Compound & Symmetry & System & Method & Average volume per atom [Å³/atom] \\
\hline
trigonal BeZn$_{2}$S$_{3}$ & P3m1, No. 156 & - & r2SCAN & 17.8 \\
Ti3Nb3Si4 & Amm2 & - & PBEsol & 15.2 \\
monoclinic Sc$_{2}$SiGe & Pm, No. 6 & - & r2SCAN & 18.5 \\
tetragonal Hf$_{2}$Ge & I4/mcm, No. 140 & uniaxial [110] strain of +1% & optB88-vdW & 19.7 \\
orthorhombic Ta$_{2}$Al$_{3}$Si & Fmmm, No. 69 & - & r2SCAN+SOC & 20.1 \\
monoclinic Zr$_{2}$S$_{3}$Se & Pm, No. 6 & - & rVV10 & 23.9 \\
tetragonal LaPdMnGe$_{2}$ & I-4m2, No. 119 & +1% (110) biaxial strain & PBEsol & 18.9 \\
triclinic NaLiCdSnS$_{3}$Se & P1, No. 1 & - & PET-OMat-S+D3(BJ) (machine-learned potential) & 24.9 \\